Simulation summary

At the revPBE level, an isolated sheet of germanium selenide shows a calculated lowest direct bandgap of 0.857 eV.
At the PBEsol level, ordered AlP₀.₅Sb₀.₅ (R3m, rhombohedral) (at 6 GPa) (remark: without LO-TO splitting) shows a highest Γ-point phonon frequency of 454 cm-1.
According to PW91, YMnAl (P4/nmm, tetragonal) (on the lattice of YMnSi) has a calculated bandgap of 0.00 eV.
According to MS2, zirconium germanate (Pmn2₁, orthorhombic) (remark: doubtful: it includes the strain energy of another functional's geometry) has a formation energy per atom of -2.65 eV per atom.